At the r2SCAN level, an H atom (neighbours Ga at 1.64 Å (which has 3 O), In at 1.93 Å (4 O); nearest O at 2.73 and 2.73 Å) at an O vacancy holding two H (charge +2; as one H on metal and a hydroxyl; the missing O was bonded to 1 In and 2 Ga; nearest metals Ga at 1.9 Å, In at 1.9 Å, Ga at 3.1 Å, Ga at 3.2 Å and Ga at 3.6 Å) in non-crystalline In–Ga–Zn oxide with [In]:[Ga]:[Zn] = 2:3:1 (remark: such values missed their lab check, which had only other elements; a learned potential made the glass; includes a lasting rearrangement of the glass) shows a C_Q (e²qQ/h) of ²H of 0.076 MHz and an electric field gradient asymmetry parameter of 0.23.
According to r2SCAN+rVV10//rev-vdW-DF2, CH3CH(CH3)NCHCH3* dissociation to CH3CH(CH3)NCCH3* and H* on NiSi(010) with mixed Ni/Si termination (indexed with b < a < c) (remark: not checked against measurements) has a reaction energy at infinite separation of the adsorbed species of -0.09 eV.
According to HSE06 ΔSCF on r2SCAN+rVV10 geometries, a C atom (in C2H5Zn; bonded to 3 H and C) of reacted ZnEt2 (split into C2H5Zn (on C and Si) and C2H5 (on Si)) on 4H-SiC slab with a bare (11-20) face (coverage 0.93 per nm²) (remark: its lab check passed, but had no case like this; other products may be lower) has an EB(C 1s) (adsorbate-free surface E_vac = 0, calibrated to one experimental line) of 290.25 eV and a ΔBE(C 1s) vs. the substrate peak of 2.35 eV.
According to r2SCAN on HSE06 geometries, Ta on Hf's site next to a vacancy of O in HfZrO4 (Pc) (polar orthorhombic phase, Hf and Zr in alternate (001) planes, charge 0, spin 1/2, on the O site with 2 Hf and 2 Zr at a mean 2.19 Å, about C1 symmetry) has a total hafnium spin population of 0.05 electrons, a total oxygen spin population of 0.25 electrons, a total tantalum spin population of 0.54 electrons and a total zirconium spin population of 0.16 electrons.
At the r2SCAN on HSE06 geometries level, substitutional cobalt on the zirconium site in baddeleyite (ZrO2) (charge 0, spin 5/2, about C1 symmetry, nucleus: O with 1 Co at 2.14 Å and 2 Zr at 2.26 to 2.29 Å, 2.14 Å from the atom with the most spin) shows a ¹⁷O CQ of -12.1 MHz and a spin-up minus spin-down electron count in the atom's Voronoi cell of 0.838 electrons.
At the PBE0-D3(BJ)/SMD//B3LYP-D4 level, the aqueous cleavage of the Si-Ge bond of SiH-Ge at a corner of a ten-atom cage cut from silicon and capped with H, as on a (111) face, with Si elsewhere (a cluster model of SiGe) by HF2⁻ (3 further explicit waters, etchant at 1 mol/L, associative path) (remark: this method missed its lab check) shows a G_rel of the reactant complex (RC) at 25 °C, with the infinitely separated reactants set to zero of 26.1 kJ/mol, a ΔG of TS1 for Si-F bond formation at 25 °C with respect to the separate reactants of 67.2 kJ/mol, a Gibbs free energy of the first intermediate (adduct) relative to the separated reactants at 25 °C of 60.3 kJ/mol, a relative Gibbs energy ΔG of INT2 (bond cleaved, incoming group bound to the central atom, 25 °C, separated reactants as zero) of 81.4 kJ/mol, a free energy of the H-transfer transition state TS3 relative to the isolated reactants at 25 °C of 84.8 kJ/mol and a G(product complex) − G(separated reactants) at 25 °C of 8.9 kJ/mol.
At the r2SCAN+rVV10 level, the reaction SiH3CH3(g) → SiH2CH3* + H* (dissociative adsorption; SiH2CH3 goes to the Ge atom and H to the Si atom) at the two atoms of one dimer (bare Si and bare Ge) on clean Si0.5Ge0.5(001)-2×1, strained to the lattice of Si (−2.0%) (2.36 nm² cell) (remark: not checked against measurements; one random arrangement of the alloy) shows a pre-reaction adsorption energy, negative when bound of -0.67 eV and an energy of reaction, from isolated reactants to product of -1.94 eV.
According to PBEsol, the Mo adatom on the Mo/Si-terminated (110) surface of C11b MoSi2 (ideal cut) (remark: not checked against measurements; its lowest form is Mo on Si's site plus Si adatom; this ideal face wouldn't be stable in equilibrium; may not be converged with the cell's size) has an E_form^eff (T = 300 °C, vs. bulk crystal at exact stoichiometry) of 2.04 eV.
At the r2SCAN level, Re interstitial in a-Ru50Ti50 (relaxed from the largest voids, mean over sites) (remark: not checked against measurements; a learned potential made the glass) shows a dissolution energy relative to bulk Re of 0.96 eV.
At the B2GP-PLYP-D3(BJ)//ωB97X-D3(BJ) level, the gas-phase dissociative electron attachment e⁻ + BCl2(hfac) → BCl(hfac) + Cl⁻ (hfac: hexafluoroacetylacetonato) (remark: not checked against measurements) shows a 0 K thermochemical limit for the reaction of -0.90 eV.
According to PBEsol + non-self-consistent spin-orbit coupling on rescaled r2SCAN geometries, a free-standing 2.88 nm thick (001) film of Al3Hf (I4/mmm) (D022 structure, 13 atomic layers, both faces Al-terminated, 300 K, current along [010]) (remark: not checked against measurements) has a ballistic conductance per unit width at E − EF = -0.2 eV of 15.6 G₀/nm, a ballistic conductance per unit width at E − EF = -0.1 eV of 15.2 G₀/nm, a ballistic conductance per unit width at E − EF = +0.1 eV of 14.9 G₀/nm and a ballistic conductance per unit width at E − EF = +0.2 eV of 14.5 G₀/nm.
According to PBEsol ΔSCF on r2SCAN geometries, an O atom (bonded to 2 Zr at 2.17 to 2.28 Å, 1 Hf at 2.21 Å and 1 La at 2.54 Å; bonded to the added La; 4.0 Å into the orthorhombic Hf0.5Zr0.5O2 from the electrode's outer plane that the polarization points towards) at La on Hf's site (2.4 Å into the orthorhombic Hf0.5Zr0.5O2 from the electrode's outer plane that the polarization points towards) in a stack of orthorhombic Hf0.5Zr0.5O2 between W(001) electrodes (remark: atoms' shifts narrowly missed their lab check; one small model of the interface; the oxide's binding energies are probably too high) has an O 1s CEBE (zero at EF, scale calibrated to one measured line) of 531.02 eV.